First-principles data

When a 2D slab of TaReSe4 is calculated with DFT (PBE), the ionization potential is 5.20 eV.
When a 2D slab of In2Sb2S3Te2Se (lattice fixed to that of Bi2Sb2S3Te2Se) is calculated with AM05 (remark: doubtful), the ionization potential is 4.91 eV.
When a 2D slab of ZrSnS4 is calculated with RPBE, the ionization potential is 6.52 eV.
When a sheet of AsSbSeTe2 is calculated with DFT (PBE), the ionization potential is 4.94 eV.
We ran DFT (PBEsol) on a 2D slab of SnGeBi4Te8 (remark: doubtful: the k-points may have missed a band edge, or a crossing of bands) and found that its ionization potential is 5.10 eV.
When a 2D slab of titanium(IV) oxide is calculated with hybrid DFT (HSE06), the ionization potential is 9.39 eV.
When a 2D slab of BiInSe3 is calculated with DFT-LDA, the ionization potential is 5.98 eV.
We ran DFT-LDA on a 2D slab of Hf4SnSe10 and found that its ionization potential is 5.74 eV.
When a sheet of CaSn3O4 (+2% biaxial strain in its plane) is calculated with DFT (r2SCAN) (remark: doubtful), the ionization potential is 5.32 eV.
We ran DFT (r2SCAN) on a sheet of NiIBr (remark: doubtful) and found that its ionization potential is 5.44 eV.
We ran r²SCAN+rVV10 on a sheet of VOBr (+1.5% biaxial strain in its plane) and found that its ionization potential is 5.63 eV.
We ran revPBE on a sheet of InGaS2 (on the lattice of InGaSe2) and found that its ionization potential is 5.90 eV.